DFT results

HSEsol run on marcasite-type FeSe2 in Pnnm, (010) surface, 14.5 Å film (remark: doubtful) finished: electron affinity = 4.64 eV
AM05 run on silicon, (001)-oriented surface, 5.4 Å thick hydrogen-passivated film finished: ionization potential = 5.30 eV